Calculated properties

| formula | symmetry | theory | remark | total magnetic moment per atom [μB/atom] |
|---|---|---|---|---|
| rhombohedral MoWBeMgN4 | R3m, #160 | r2SCAN | - | 0.00 |
| cubic GaCo6Cr | Fm-3m, #225 | r2SCAN | - | 0.67 |
| monoclinic Ir2MnO5 | C2/m, #12 | r2SCAN+U | the magnetic order is undecided | 0.10 |
| monoclinic CaNF | C2, #5 | r2SCAN | - | 0.00 |
| orthorhombic MoSn2O7 | Ibam, #72 | r2SCAN+rVV10 | - | 0.00 |
| orthorhombic HfO7N2 | Immm, #71 | r2SCAN+rVV10 | - | 0.00 |
| cubic V4SiS8 | F-43m, #216 | r2SCAN | the magnetic order is undecided | 0.00 |
| monoclinic Ag2Se | C2/m, #12 | HSE06 | - | 0.00 |